Calculations on interstitial F at the Ga core of the perfect 60° dislocation in GaAs (space group F-43m) (Burgers vector 1/2⟨110⟩, line along ⟨110⟩, glide plane (111), core structure: glide set, with a 5/7 ring and a single period, one defect per 16.0 Å of line) with HSE06 on r²SCAN geometries (remark: not checked against measurements) yield an equilibrium charge state q at the dislocation core for EF = E_VBM + Eg/2 of -1 e, a ground-state charge of the defect in bulk material away from the dislocation, EF at the middle of the band gap of -1 e and a charge transition level ε(+1/-1) in the bulk, relative to the VBM of 0.23 eV.